We ran rMS-RPBEl on CaYSe2 in P4/mmm and found that its mean density of states in a window of roughly ±0.4 eV centred on EF is 0.304 states/eV per atom.